According to PBEsol+DMFT, monoclinic NbWGe2Si2 (space group C2/m, no. 12) (at p = 10 GPa) has a theoretical VBM–CBM gap of 0.00 eV. According to DFT-PBEsol, orthorhombic VZr2NbO8 (space group Cmm2, no. 35) has a formation enthalpy of -3.01 eV atom⁻¹.